DFT results

We ran PET-OMAD-S (machine-learned potential) on the (010) surface of In2GaAlAs4 (space group Cm) (8.4 Å film) and found that its surface energy σ is 0.59 J/m².
When Sb substituting for Se (next to 3 Mo) in WMoSe2Te2 (space group P3m1) (1 in 8) is calculated with rev-vdW-DF2, the substitution energy is 1.79 eV.
When rhombohedral TaAlCSi (space group R3m) is calculated with r2SCAN, the formation energy per atom is -0.22 eV per atom.
We ran HSE06@PBE on orthorhombic Ta₂Se₅ (space group Pmmn) and found that its computed band gap is 1.30 eV.
When P replacing C in rhombohedral TiZrC₂ (space group R3̄m) (12.5% P doping) is calculated with WC, the DOS near E_F (about ±0.4 eV) is 0.219 states/eV per atom.
When Al2PbGeI2 (space group P3m1) is calculated with PBE+D3, the incompressibility is 27 GPa.
When Hg replacing Al (site 1 of 2) in trigonal AlGaInP₃ (space group P3m1) (1-in-6 replacement) is calculated with LDA, the substitution energy is 2.09 eV.
We ran PBE+SOC on a slab cut parallel to the (101̄0) plane of MoC (roughly 8 angstroms thick) and found that its DOS near E_F (about ±0.2 eV) is 0.398 states/eV per atom.